SCAN+rVV10 run on AsS (C2/m, monoclinic) (remark: doubtful: it relaxed to a cell whose proportions differ from the given one's by over 8%) finished: calculated Eg = 0.40 eV [experimental value: AsS (α-realgar, P21/c): band gap 2.4 eV]
r²SCAN+SOC run on BaAgZn₂ (R-3m, rhombohedral), neutral interstitial B (Bᵢ), supercell size: 32 atoms finished: density of electronic states g(E) within roughly 0.4 eV on either side of the Fermi level = 0.548 states/eV per atom